Simulation summary

Crystal & Space group & Case & Method & Remark & Result \\
\hline
wurtzite AlN alloyed with Mg and Si at 16.7% and 16.7% of the cation sites, respectively & - & (0001) film, +2% biaxial strain, one Al$_{32}$Mg$_{8}$Si$_{8}$N$_{48}$ SQS & DFT (LDA) & not checked against measurements & static dielectric tensor component ε$_{11}$ = ε$_{22}$ at constant strain (3 ∥ c) 8.84; κ$_{33}$ (static, fixed strain) 10.23 \\
low-density amorphous InGaZnO$_{4}$ (mass density 5.24 g/cm³) containing an O_i defect & - & local structure when q = 0: peroxide unit, O–Ga/O–Zn = 1.89/2.11 Å for one O and 1.93/2.18 Å for the other, E$_{C}$ − E$_{F}$ = 0, energy referred to ½O$_{2}$ & DD-PBE0 & a learned potential made the glass; not checked against measurements, and a related check on crystals missed; a single hole may be bound too weakly; one site in one model; a lower form of another sort isn't counted & energy required to form the defect in charge state -1 -0.04 eV \\
antiparallel bilayer of WSi2N4 on MoSi2N4 in AbBcBbA BaAcAaB stacking & - & sites labeled bottom to top, uppercase for anions and lowercase for cations, strained to the same lattice parameter & r2SCAN+rVV10 & not checked against measurements & interlayer separation measured between the facing planes of atoms 2.899 angstrom; electrostatic potential of the top vacuum region relative to the bottom one 1.0 mV; interlayer shear mode (SM) frequency for rigid layers 23.0 1/cm; rigid-layer compressional mode frequency 33.0 1/cm; interlayer electron transfer (bottom to top) -0.03 ×10¹² cm⁻² \\
polar orthorhombic (Pca21) Hf$_{0.75}$Zr$_{0.25}$O$_{2}$ & - & zero external stress, one special quasi-random Hf$_{24}$Zr$_{8}$O$_{64}$ cell, domain-wall-free switching with interchange of the spacer and polar layers & r2SCAN+rVV10 & - & mean distance moved by the anions relative to the cations 0.573 angstrom; average dynamical charge per anion along the switching path -1.95 e \\
[Ga(OH)$_{3}$-OSi(OH)$_{3}$]⁻ + HF$_{2}$⁻ reaction (Ga–O bond cleavage, aqueous, cluster model of Ga silicate) & - & 1 M etchant, 3 more waters treated explicitly, bond from the metal to the incoming group forms first & ωB97M-V/SMD//B3LYP-D4 & this method missed its lab check; continuum solvation is poor at so high a charge; includes the metal's uptake of water; the metal may hold too few waters; forms with a further bridge, which can be much lower, were left out & electronic energy of the reactant complex relative to the isolated reactants -84.4 kJ/mol; electronic energy ΔE of transition state 1 (hydrogen transfer and Ga–F bond formation) referenced to the free reactants -56.7 kJ/mol; relative electronic energy of IM1 with the bond uncleaved and a new non-water group on the metal center (separated reactants as zero) -97.6 kJ/mol; E$_{el}$(TS2, Ga–F forming) − E$_{el}$(separated reactants) -79.6 kJ/mol; ΔE$_{elec}$ (separated reactants → Int2, bond intact, new metal-bound group other than H2O) -91.0 kJ/mol; electronic energy change from the separated reactants to transition state 3 (Ga-O bond dissociation) -46.2 kJ/mol \\
tetragonal iridium oxide (IrO$_{2}$) & P4$_{2}$/mnm, No. 136 & aluminum diffusing by the vacancy mechanism, on the Ir sublattice, in a pair with one Ir vacancy & DFT-r2SCAN & - & Bader charge on Al in the most stable configuration 2.60 e; local magnetic moment on Al in the most stable configuration 0.0 Bohr magnetons; ΔV$_{rel}$ (ground state) -8.5 Å^3; shortest Al-O distance in the lowest-energy state 1.92 angstrom \\
gas-phase dissociation AsH2(OMe) → AsH2 + OCH3 & - & - & B2GP-PLYP-D3(BJ)//ωB97X-D3(BJ) & not checked against measurements & D_0 2.83 eV \\
monoclinic (P21/c) HfO2 with W on 12.5% of the cation sites and compensating vacancies on 6.25% of the cation sites & - & stress-free, one quasi-random Hf26W4O64 cell & DFT-r2SCAN & not checked against measurements & shortest edge length of the pseudo-cubic unit cell 5.109 angstrom; intermediate axis length of the pseudocubic unit cell 5.149 angstrom; maximum pseudocubic lattice parameter 5.306 angstrom \\